DFT results

According to HSE12s, the Ba-Mg-Cu-Ag compound Ba₄Mg₄Cu₃Ag (I4mm) has a density of states within about 0.4 eV of the Fermi energy of 0.683 states/eV per atom and an enthalpy of mixing ΔH_mix from the P4/nmm end members BaMgCu and BaMgAg of 3.206 meV/atom. According to BEEF-vdW, ZnAuAgMgCa (C222₁) has a density of states within about 0.4 eV of the Fermi energy of 0.462 states/eV per atom and an enthalpy of mixing ΔH_mix from the I-4m2 end members CaMgAu₂Zn and CaMgAg₂Zn of -1.933 meV/atom. According to GFN1-xTB (tight binding), Ge13C (I-4m2) (-2% biaxial strain in the (001) plane) has a density of states within about 0.4 eV of the Fermi energy of 0.114 states/eV per atom, an E_strain of 7.110 meV/atom and an average in-plane stress (σ_xx + σ_yy)/2 (tensile > 0) of -2.520 GPa. At the PBEsol level, hafnium zirconium titanium nitride (Hf₂ZrTi₃N₆) (C2/m) (ε_[100] = +1.6%, uniaxial) shows a density of states within about 0.4 eV of the Fermi energy of 0.384 states/eV per atom, an E_strain of 3.166 meV/atom and a uniaxial stress (+ tensile, − compressive) of 6.091 GPa.